DFT results

HSE run on BaZrSn2O6 (P4mm, #99) (remark: doubtful) finished: hole mass (harmonic mean over directions) = 1.087 m_e
r²SCAN run on Cd5Hg2Te7 (R3m, #160) finished: hole mass (harmonic mean over directions) = 0.117 m_e
GGA-PBEsol run on Cd2HfTiO6 (R3, #146) (remark: doubtful) finished: hole mass (harmonic mean over directions) = 1.337 m_e
r²SCAN run on CsKZn2P2 (P-3m1, #164) finished: hole mass (harmonic mean over directions) = 0.224 m_e, shear modulus (Hill average) = 28.69 GPa, Young's modulus (Hill average) = 69.66 GPa, elastic constant C11 = 113.9 GPa, elastic constant C12 = 30.17 GPa
rSCAN run on BaSrZr2O6 (Imm2), +2% uniaxial strain along [100] (remark: doubtful) finished: hole mass (harmonic mean over directions) = 2.419 m_e
r²SCAN+rVV10 run on SnGe7Se4Te4 (Pm, #6) finished: hole mass (harmonic mean over directions) = 0.388 m_e
GGA-PBEsol run on pyrite-type GeN2 (Pa-3, #205), +1% biaxial strain in the (001) plane, other dimensions held finished: hole mass (harmonic mean over directions) = 0.520 m_e, energy relative to the unstrained cell = 3.096 meV/atom, mean in-plane stress, positive in tension = 6.043 GPa
GGA-PBEsol run on Mg6SSe4Te (P3m1, #156) finished: hole mass (harmonic mean over directions) = 0.493 m_e
mBJ run on ordered Si0.5Ge0.5O2 (Cmmm, #65) finished: hole mass (harmonic mean over directions) = 1.454 m_e
TASK run on strontium arsenide (Fdd2, #43) (remark: doubtful) finished: hole mass (harmonic mean over directions) = 1.729 m_e
r²SCAN run on Ba5Hf4O13 (I4/mmm, #139) (remark: doubtful) finished: hole mass (harmonic mean over directions) = 1.500 m_e
r²SCAN run on Sr2CaSn3O9 (Pm, #6) finished: hole mass (harmonic mean over directions) = 2.202 m_e
r²SCAN run on CaFeOSe (P21) (remark: doubtful) finished: hole mass (harmonic mean over directions) = 5.884 m_e
r²SCAN run on Pb4BeS4Te (I4/m, #87) finished: hole mass (harmonic mean over directions) = 0.443 m_e
GGA-PBEsol run on LiLu2NbO6 (P21/c, #14) (remark: doubtful) finished: hole mass (harmonic mean over directions) = 2.723 m_e
r²SCAN run on LaNa2BiS4 (P-1, #2), -3% uniaxial strain along [001] finished: hole mass (harmonic mean over directions) = 1.036 m_e, energy relative to the unstrained cell = 4.810 meV/atom, uniaxial stress, positive in tension = -2.139 GPa
TASK run on GaBN2 (P-6m2), at 3 GPa (remark: doubtful) finished: hole mass (harmonic mean over directions) = 0.523 m_e
LDA run on C7H4F2Se (P21/m, #11) (remark: doubtful) finished: hole mass (harmonic mean over directions) = 7.361 m_e
TASK run on C4H4Cl2 (P-1, #2), at 3 GPa (remark: doubtful) finished: hole mass (harmonic mean over directions) = 3.094 m_e
HSEsol run on Mg2YSbO6 (R3, #146), +3.6% shear strain between [0001] and [1-100] (remark: doubtful) finished: hole mass (harmonic mean over directions) = 3.365 m_e
mTASK run on Na2TlNbO4 (I-42m, #121), +2% biaxial strain in the (110) plane, other dimensions held finished: hole mass (harmonic mean over directions) = 2.426 m_e
HLE17 run on BiNO2F6 (Cmmm, #65) (remark: doubtful) finished: hole mass (harmonic mean over directions) = 5.930 m_e
LDA run on lead metasilicate (Pmmn, #59) (remark: doubtful) finished: hole mass (harmonic mean over directions) = 1.651 m_e
HLE17 run on HgZn5S5Se (P3m1, #156) finished: hole mass (harmonic mean over directions) = 0.650 m_e